Simulation summary

crystal; symmetry; system; theory; mean distance to the nearest neighbour [Å]; distance between the film's outermost nuclei [Å]; shortest distance between two atoms [Å]
HfPtZn; #63; (1 0 0) slab, 4.3 Å film; DFT (r2SCAN); 2.599; 2.370; 2.590